DFT results

When the (101) surface plane of W2B (ditungsten boride) (I4/mcm) (t_film = 5.4 Å) is calculated with AM05, the workfunction is 3.90 eV. We ran WC on the (110) surface plane of V2MoMn (F-43m) (t_film = 8.3 Å) and found that its workfunction is 4.39 eV. We ran DFT (r2SCAN) on a slab model of the (10-10) surface of Sc2Co3Al (thickness ≈ 9 Å, indices referred to the ordered cell) (remark: doubtful) and found that its workfunction is 3.51 eV. We ran DFT (r2SCAN) on the (110) surface plane of Hf5Fe4Al (P4/mmm) (t_film = 8.8 Å) (remark: doubtful) and found that its workfunction is 4.41 eV. When a slab model of the (010) surface of La6Ag5Al (slab thickness ca. 8 Å, Miller indices {110} in the underlying cubic lattice, Au substitution at the outermost Ag positions) is calculated with hybrid DFT (HSE06), the workfunction is 2.94 eV. We ran DFT-PBEsol on the (100) surface of Hf3Si (I4/mmm) (6.2 Å film) and found that its workfunction is 3.99 eV. We ran optB86b-vdW on the (11-20) surface plane of NbCu2 (P6/mmm) (t_film = 10.6 Å) and found that its workfunction is 4.96 eV. We ran DFT (LDA) on the (001) surface plane of Y3Te2Se (I4/mmm) (t_film = 9.1 Å) (remark: doubtful) and found that its workfunction is 3.45 eV. We ran DFT (r2SCAN) on the (10-10) surface plane of Fe3Al2Si (P63/mmc) (t_film = 4.1 Å) and found that its workfunction is 4.46 eV. When the (110) surface plane of Zr2MoAu (P4/mmm) (t_film = 9.6 Å) is calculated with WC, the workfunction is 4.22 eV. We ran hybrid DFT (HSE06) on the (100) surface of TiNbGe (P4/nmm) (10.8 Å film) and found that its workfunction is 3.93 eV. When the (010) surface of Ru3Co2Ni2 (Cm) (6.4 Å film) is calculated with DFT (r2SCAN) (remark: doubtful), the workfunction is 4.49 eV. When the (001) surface plane of MgZrRh (Pnma) (t_film = 12.2 Å) is calculated with r²SCAN+SOC, the workfunction is 3.45 eV. We ran r²SCAN+SOC on the (11-20) surface of Sc2Pd3Sn2 (R3m) (9.1 Å film) and found that its workfunction is 3.98 eV. We ran hybrid DFT (HSE06) on the (10-10) surface plane of Y2SiSe (R-3m) (t_film = 3.5 Å) and found that its workfunction is 3.98 eV. We ran r²SCAN+SOC on the (110) surface plane of RuCuAl2 (Fm-3m) (t_film = 8.4 Å) and found that its workfunction is 4.79 eV. We ran v2-sregTM on a (001) film of LaAu (about 9 Å thick, with Ag for the outermost Au) and found that its workfunction is 2.99 eV. We ran hybrid DFT (HSE06) on the (100) surface plane of Ru5Rh (C2/m) (t_film = 14.1 Å) and found that its workfunction is 4.59 eV. We ran hybrid DFT (HSE06) on a slab model of the (010) surface of Sc6Au5Ag (~7 Å thick ({110} of the parent cubic lattice)) and found that its workfunction is 3.61 eV. We ran DFT-PBEsol on the (11-20) surface plane of Pt2NiCu5 (R3m) (t_film = 5.3 Å) and found that its workfunction is 4.77 eV. We ran r²SCAN+SOC on the (110) surface plane of MgLaAgIn (F-43m) (t_film = 10.3 Å) and found that its workfunction is 3.54 eV. When the (001) surface of SrIr4In6 (I-42m) (5.0 Å film) is calculated with MS0, the workfunction is 4.31 eV. We ran DFT-PBEsol on the (100) surface plane of V5Ir (Cmmm) (t_film = 8.5 Å) and found that its workfunction is 4.89 eV. When the (10-10) surface of Ni2AuCuSn4 (P-3m1) (3.5 Å film) is calculated with r²SCAN+rVV10, the workfunction is 4.51 eV. When a (100) film of YZrGe (about 8 Å thick (on the ordered crystal's own axes)) is calculated with DFT (LDA), the workfunction is 3.59 eV. When the (110) surface plane of Pt5Pd3 (P4/mmm) (t_film = 7.8 Å) is calculated with r²SCAN+rVV10, the workfunction is 5.50 eV. We ran DFT (r2SCAN) on the (11-20) surface plane of Co2NiCu (P3m1) (t_film = 6.2 Å) and found that its workfunction is 4.46 eV. We ran HSE03 on the (101) surface plane of Mg4IrCu (P4/mmm) (t_film = 9.1 Å) and found that its workfunction is 3.08 eV. When the (110) surface plane of BaRu2O8 (C2/m) (t_film = 14.1 Å) is calculated with DFT-PBEsol, the workfunction is 5.64 eV. When the (110) surface plane of WRu3CoSi5 (P4mm) (t_film = 6.2 Å) is calculated with DFT (r2SCAN) (remark: doubtful: the k-mesh, or the interpolation on it, may be too coarse), the workfunction is 4.85 eV. We ran DFT (r2SCAN) on the (110) surface plane of V2FeGa (Ama2) (t_film = 9.3 Å) and found that its workfunction is 4.37 eV. When the (001) surface plane of Sr3Ca4 (I4/mmm) (t_film = 15.1 Å) is calculated with hybrid DFT (HSE06), the workfunction is 2.57 eV.